Crystal & Space group & Case & Theory & Result \\
\hline
Hf3Mo2WC3N3 & P31m & -1% biaxial strain in the (0001) plane & MACE-MPA-0 (machine-learned potential) & energy relative to the unstrained structure 3.406 meV per atom; average in-plane stress (tensile positive) -4.928 GPa \\
cubic thallous chloride (TlCl) & #225 & [001] axis strained uniaxially by +2.25% & DFT (PBE) & energy relative to the unstrained structure 1.526 meV per atom; uniaxial tensile stress (negative in compression) 0.647 GPa \\
cubic titania (TiO₂) & #227 & +3% (001) biaxial strain & GFN1-xTB (tight binding) & energy relative to the unstrained structure 6.586 meV per atom; average in-plane stress (tensile positive) 1.658 GPa \\
ordered MoS₁.₅Se₀.₅ & - & freestanding sheet, biaxial strain ε∥ = +1.2% & GFN1-xTB (tight binding) & energy relative to the unstrained structure 2.890 meV per atom; mean normal membrane stress (tension positive) 1.203 N/m \\